Formula; Symmetry; Functional; Result
orthorhombic Ba₂Au₃Zn; Fmmm; r²SCAN; "Ba 5p electron count per atom (filled states) 6.0; occupied Ba 5p band center relative to the Fermi level -14.06 eV; Au 5d electron count per atom (filled states) 9.8; occupied Au 5d band center relative to the Fermi level -4.60 eV; Zn 3d electron count per atom (filled states) 10; occupied Zn 3d band center relative to the Fermi level -7.69 eV"
monoclinic Ag₃BiCl₇; Cm; r²SCAN+rVV10; net magnetization 0.00 μ_B/atom